DFT results

Q: What does RPBE//r2SCAN+rVV10 give for the etch step *CuF + *F → CuF2(g) (the Cu is an adatom, and takes F from the terrace) on (100) surface of copper carrying 8.9 F per nm² on the terrace (1.01 nm² surface cell) (remark: not checked against measurements; the open-shell product is less sure; the saddle may be that of another motion)?
A: The effective activation energy Ea,eff (largest uphill climb from any state to a later one, desorption included) is 1.52 eV.

Task: estimate the RPBE at r2SCAN's lattice result for a nearest-neighbor Sc_Si–C_Si pair in 4H-silicon carbide (4H polytype, charge 0, Cs symmetry, local vibrational mode: the highest of 4, mainly a stretch of C-C).
Answer: wave number within the harmonic approximation 1239 1/cm

Task: estimate the HISS result for an O vacancy near the interface of amorphous Al2O3 on bixbyite In2O3(001) (4.8 Å into the bixbyite In2O3 from interface 2, total charge 0, reaction: the O vacancy + H2 → 2 H on its cations) (remark: one path at one site in one model; not checked against measurements).
Answer: relative energy of the initial state (zero: separated neutral site and H2 gas molecule) 1.35 eV, transition-state energy relative to the isolated neutral site and gas-phase H2 2.06 eV and final-state energy relative to the isolated neutral site and gas-phase H2 0.33 eV

Q: What does RPBE-D3//r2SCAN+rVV10 give for iPrOH adsorbed on Si0.5Ge0.5(100)-(2×1), with one Cl on each dimer atom (molecular adsorption, coverage 0.82 nm⁻²) (remark: not checked against measurements; one random arrangement of the alloy)?
A: The adsorption energy E_ads (negative = exothermic) is -0.18 eV.

Q: What does B2GP-PLYP-D3(BJ)//ωB97X-D3(BJ) give for gaseous BMe2F (name: fluorodimethylborane)?
A: The vertical IP is 11.23 eV and the adiabatic ionization energy is 10.39 eV.

Task: estimate the DFT (r2SCAN) result for an O atom (bonded to 2 In and 2 Zn at 1.94 to 2.13 Å) in amorphous In-Ga-Zn oxide (In:Ga:Zn = 1:1:2) (defect-free, quenched sample 6) (remark: such values missed their lab check; a learned potential made the glass).
Answer: nuclear quadrupole coupling constant C_Q of ¹⁷O 2.09 MHz and asymmetry parameter of the nuclear quadrupole interaction 0.48

Q: What does r2SCAN with HSE06 band edges give for a Ru_i center in alpha-quartz germania (P3121) (remark: a lower state may be missing; a further charge may be stable)?
A: The minimum stable charge q_min is 0.00 e.

Q: What does HSE06 on r2SCAN+rVV10 geometries give for (Al_Hf, V_O) defect pair at the 180° domain wall parallel to (110) in the polar orthorhombic Pca2₁ phase of Hf0.5Zr0.5O2 (with the tetragonal pattern reversed and the polar layers in register, cations ordered in planes that alternate along c, charge +1, defect at (0, 0, 0) and (0.25, -0.25, -0.25) of the non-polar parent's cell, 3-fold O site, one defect per 74 Å² of wall, wall moving with oxygen crossing the cation plane) (remark: not checked against measurements; depends on the cell's width)?
A: The energy barrier for moving the defect-free domain wall over the same wall area is 0.283 eV.

Q: What does rev-vdW-DF2 give for CH3C(C)C(CH2)CH3 adsorbed on the Ru(0001) surface (remark: this method missed its lab check)?
A: The E_f (vs. CH4(g), H2(g)) is 3.75 eV.

Q: What does r2SCAN-D4//ωB97X-D3(BJ) give for the SnH2I + I⁻ channel of DEA to gaseous SnH2I2 (remark: not checked against measurements)?
A: The thermodynamic threshold energy at 0 K is -0.42 eV.

Q: What does ωB97X-D3(BJ) give for gaseous CoOBr⁺ (quartet, rearranged, cation of: bromooxocobalt)?
A: The harmonic wavenumber of normal mode 1 of 3 in order of increasing frequency is 174 1/cm, the harmonic wavenumber of normal mode 2 of 3 in order of increasing frequency is 604 1/cm and the harmonic wavenumber of normal mode 3 of 3 in order of increasing frequency is 681 1/cm.

Task: estimate the r2SCAN+rVV10 result for O(ads) on bare Al(111), atomic adsorption (coverage of 0.91 nm⁻²) (remark: some Bader basins are ill defined).
Answer: net Bader charge of the adsorbate -1.83 e

Task: estimate the DFT (r2SCAN) result for a Mg_Ca center in cubic calcium fluoride (remark: this charge state isn't settled).
Answer: Bader charge of the Mg atom in charge state +1 1.81 e

Q: What does r2SCAN ΔSCF on r2SCAN+rVV10 geometries give for an O atom (bonded to C, and to Ga of the surface; accepting an H bond from O) of intact adsorbed hexafluoroacetylacetone (enol) on amorphous InGaZnO4 bearing 6.9 OH groups per square nanometer (surface coverage 0.86 nm⁻²) (remark: not checked against measurements; one small patch, and a learned potential made the glass; the surface is metastable, as it has a lower form; at best metastable, as a reacted form is lower; a bond of the surface opens)?
A: The core-level O 1s binding-energy shift (relative to O bonded to C in gaseous Hhfac) is -2.01 eV, the initial-state part of the O 1s shift (relative to O bonded to C in gaseous Hhfac) is -1.04 eV and the final-state (screening) part of the O 1s shift (relative to O bonded to C in gaseous Hhfac) is -0.97 eV.

Task: estimate the r2SCAN-D4/SMD//B3LYP-D4 with 12 explicit outer waters result for the acid dissociation equilibrium [Ru(C2H7NO)(H2O)4]³⁺ ⇌ [Ru(C2H6NO)(H2O)4]²⁺ + H⁺ in water (ligand, in any protonation state: ethanolamine) (remark: the same calculation in ωB97M-V/SMD missed its lab check; the method's mean absolute error on like measurements is 2.6 log units).
Answer: acidity constant pK_a at 25 °C -3.5

Task: estimate the DD-r2SCAN result for a nearest-neighbor N_O–F_O pair in theta-aluminum oxide (lowest-energy structure taken separately for each charge) (remark: not checked against measurements).
Answer: Ω_rel for q = +1 with EF at the valence-band maximum 4.0 Å^3 and defect relaxation volume in charge state +1 at EF = E_CBM 11.2 Å^3

Task: estimate the HISS result for interstitial Cl in amorphous In-Ga-Zn oxide (In:Ga:Zn = 5:1:3) (mean over sites, Fermi level at the conduction band minimum, against ½Cl2) (remark: a learned potential made the glass; not checked against measurements).
Answer: ΔEf (charge -1) -0.94 eV

Task: estimate the r2SCAN+rVV10 result for As-doped wurtzite GaN (8.33% anion substitution) (no external stress, supercell composition Ga48N44As4) (remark: this method missed its lab check).
Answer: ε∞ (E ⊥ c) 6.01 and electronic dielectric constant along [0001] 6.36

Q: What does PBE0-D3(BJ)//ωB97X-D3(BJ) give for the gas-phase formation of Rh(SiHCl2)(CO)2 and HCl from RhCl(CO)2 and SiH2Cl2 by silylation (remark: not checked against measurements; a lower saddle may exist)?
A: The enthalpy of the singlet transition state for step 1 of 2 relative to the separated reactants at 298 K is -44.0 kJ/mol.

Q: What does rev-vdW-DF2 on r2SCAN+rVV10 geometries give for h-BN monolayer, free-standing, with a 21.8° tilt grain boundary of 5- and 7-membered rings with like-atom N-N bonds, and one Mo atom (remark: not checked against measurements; the highest hop lies on one face, not in the crossing)?
A: The out-of-plane migration barrier through the layer, starting at the deepest site is 2.50 eV.

Q: What does HSE06 (partly with r2SCAN force constants) + T-matrix and Boltzmann transport give for H on O's site in monoclinic ZrO2 (P21/c) (threefold O site, charge +1, no free-carrier scattering, 1e20 defects/cm³, averaged over directions) (remark: the same calculation in r2SCAN missed its lab check on dopants that give free carriers; the defect's scattering is probably a little low; the host's anharmonic force constants fit less well than usual)?
A: The lattice thermal conductivity at 300 K with defect scattering from force-constant changes only is 10.5 W/m·K.

Q: What does ωB97M-V/SMD//B3LYP-D4 give for the aqueous cleavage of the Si-O bond of SiF3-OSiF3 (a cluster model of SiO2) by OH⁻ (3 further explicit waters, etchant at 1 mol/L, associative path) (remark: this method missed its lab check; no saddle was found, so a constrained structure stands in for it; in ωB97M-V/SMD it lies below a neighboring minimum, so is no barrier from that side)?
A: The ΔG of TS1 for Si-O bond formation at 25 °C with respect to the separate reactants is 32.3 kJ/mol.

Q: What does DD-PBE0 on r2SCAN geometries give for interstitial Mo in amorphous HfSiO4 (charge q = +2, average of all cells) (remark: not checked against measurements; a learned potential made the glass)?
A: The ΔE‡ for 10 Å migration from the lowest-energy site is 2.54 eV.

Q: What does PBE0-D3(BJ)//ωB97X-D3(BJ) give for gas-phase ion-pair production with cation rearrangement (e⁻ + PbI4 → PbI3⁺ + I⁻ + e⁻) (remark: not checked against measurements)?
A: The thermodynamic threshold energy at 0 K is 6.40 eV.

Q: What does rev-vdW-DF2 give for the elementary step CH2C* → CH2* + C* on the Si termination of C49-TiSi2(021) in the a < c < b cell setting (remark: not checked against measurements)?
A: The reaction energy with each species adsorbed separately is -0.32 eV.

Task: estimate the r2SCAN+rVV10 result for the tetragonal (P42/nmc) phase of Hf0.5Zr0.5O2 doped with Ga on 6.25% of cation sites, with 1.56% of the O sites vacant for charge compensation (εxx = εyy = -3% referred to the polar phase's (111) plane, this phase's own lowest-energy orientation, one SQS realization, Hf15Zr15Ga2O63) (remark: the tetragonal cell is distorted, and is tetragonal only on average).
Answer: CN_eff(O) 3.2 and average length of bonds to O 2.111 Å

Q: What does ωB97X-D3(BJ) give for gaseous CF3NF2 (name: pentafluoromethylamine)?
A: The ZPVE is 0.666 eV, the lowest harmonic vibrational wavenumber is 104 1/cm and the highest vibrational frequency in the harmonic approximation is 1310 1/cm.

Task: estimate the rev-vdW-DF2 result for CH2CNCH2 adsorbed on Si-terminated NiSi2(111).
Answer: minimum adsorbate–surface C–Si distance 1.92 Å, minimum adsorbate–surface C–Ni distance 2.11 Å, d(C–H) in the adsorbate 1.10 Å, internal C-C bond length of the adsorbate 1.48 Å and maximum C-N bond length within the adsorbate 1.43 Å

Q: What does harmonic transition-state theory on rev-vdW-DF2 give for MoOI4(ads) → MoI4(ads) + O(ads) on the Mo(321) surface (remark: this method missed its lab check on barriers; only an estimate, as no saddle converged; further bonds break past the saddle)?
A: The log10 kf(200 °C) in s⁻¹ is 11.3, the log10 kf(300 °C) in s⁻¹ is 11.5, the log10 kf(400 °C) in s⁻¹ is 11.7, the log10 of the reverse rate constant in s⁻¹ at 300 °C, per site at unit coverages is 9.7 and the log10 γ at 300 °C, γ = reaction probability per gas-surface collision is 0.0.

Task: estimate the ωB97X-D3(BJ) result for the transition state of the gas-phase oxidative addition Pt(CH3)2(cod) + H2 → PtH2(CH3)2(cod) (singlet path; cod: 1,5-cyclooctadiene).
Answer: imaginary frequency ν‡ (absolute value) 711 1/cm and net Hirshfeld charge on the first reactant moiety 0.02 e

Task: estimate the ωB97M-V//ωB97X-D3(BJ) result for gaseous EtCp⁺ (triplet, cation of: ethylcyclopentadienyl radical) (remark: the singlet is spin-contaminated, so the true gap may differ much; a ground state's spin is unsure).
Answer: S–T gap E_singlet − E_triplet (without ZPVE) -0.08 eV

Task: estimate the B2GP-PLYP-D3(BJ)//ωB97X-D3(BJ) result for gaseous GeEtCl (name: chloro(ethyl)germanium) (remark: not checked against measurements).
Answer: vertical IP 8.80 eV, adiabatic ionization energy 8.42 eV, vertical electron affinity 0.82 eV, adiabatic electron affinity 1.04 eV and vertical detachment energy of the anion 1.18 eV